Computed values

Compound & Space group & Method & Result \\
\hline
TiSiTe & P-3m1 & the Boltzmann equation for a metal (on r2SCAN's electron-phonon coupling, with PBEsol's spin-orbit correction) & mean free path of electrons at 300 K in r2SCAN, with any correction for spin-orbit coupling 3.4 nm; phonon-limited resistivity at 300 K in r2SCAN, with any correction for spin-orbit coupling 98.67 μΩ cm; resistivity at 300 K of a square wire 8 nm wide in r2SCAN, with any correction for spin-orbit coupling 92.0 μΩ cm; Drude lifetime of the electrons at 300 K in r2SCAN, with any correction for spin-orbit coupling 7.7 fs; ratio of the highest to the lowest resistivity by direction 5.67; phonon-limited resistivity at 300 K along the best direction 71.58 μΩ cm \\
α-MoSi2 & I4/mmm & phonons alone in r2SCAN, at 300 K & mean free path of electrons at 300 K in r2SCAN, with any correction for spin-orbit coupling 42.1 nm; phonon-limited resistivity at 300 K in r2SCAN, with any correction for spin-orbit coupling 14.59 μΩ cm \\